Simulation summary

We ran G0W0 from r2SCAN (with r2SCAN's spin-orbit coupling added) on Ti3SnO8 (Immm) and found that its theoretical E_g,dir − E_g (G0W0+SOC) is 0.00 eV. When Mg3BeS4 (I-42m) (temperature: 300) is calculated with Boltzmann equation in PET-MAD, on a structure that the potential relaxed and DFT didn't, the relative coherence contribution to the lattice thermal conductivity at 300 K (BTE, machine-learned potential) is 0.81 %, the Γ_4ph/Γ_total of heat-carrying modes (300 K, BTE, ML potential) is 7.9 %, the MFP below which phonons contribute 50% of κ_lat at 300 K (ML potential, BTE) is 99.9 nm, the κ_lat (a axis, 300 K, MLIP-BTE) is 27.97 W/mK, the lattice thermal conductivity κ_b at 300 K from BTE calculations with an ML potential is 27.97 W/mK and the c-axis phonon thermal conductivity κ_ph at T = 300 K (Boltzmann transport equation, MLFF) is 25.90 W/mK. We ran DFT-HSE06 on NiPt3P8 (R-3) and found that its theoretical electronic band gap is 0.63 eV. We ran DFT-HSE06 on MgCo2O4 (magnesium cobalt oxide) (Cmcm) and found that its theoretical electronic band gap is 2.89 eV.